Computed values

Calculations on Sc14K4S21 (Cm) with r2SCAN meta-GGA yield a shear modulus of 26 GPa and an elastic modulus of 65 GPa. Calculations on FeTiN2 (R-3m) with r2SCAN meta-GGA yield a cell volume per atom of 9.5 Å³ per atom. Calculations on the (1 0 1) surface plane of InAuPd2 (P4/mmm) with r2SCAN meta-GGA yield a work function of 4.50 eV. Calculations on Ta6Co16Si7 (Fm-3m) with r2SCAN meta-GGA (remark: the magnetic order is undecided) yield a net magnetic moment μ of 0.00 μB per atom. With r2SCAN meta-GGA, we obtain for the (0 0 1) surface plane of Co9LaGe4 (I4/mcm) a γ_surf of 1.66 J/m^2. With r2SCAN meta-GGA, we obtain for Cr3V3C (Fd-3m) a ΔH_f of -0.09 eV atom⁻¹. Calculations on DySrCsSe3 (P2_1/c) with r2SCAN meta-GGA yield a mass density of 5.29 g/cc. With r2SCAN+rVV10, we obtain for SnSiI8 (P2_13) a cell volume per atom of 43.4 Å³ per atom. Calculations on the (1 0 9) surface plane of Ir4Os2Mn3 (I4/mmm) with r2SCAN meta-GGA yield a work function of 5.09 eV. Calculations on Hf3In2O9 (C2) with derived from a search for surface states (r2SCAN) yield a bulk bandgap retention at the surface with a semilocal functional of 73 %. Calculations on Dy2O2Se (P-3m1) with r2SCAN meta-GGA (remark: 4f moments left out) yield a net magnetic moment μ of 0.00 μB per atom. With r2SCAN+rVV10, we obtain for the (0 1 0) surface plane of cadmium silicon diphosphide (Pca2_1) a VBM depth below vacuum of 5.78 eV.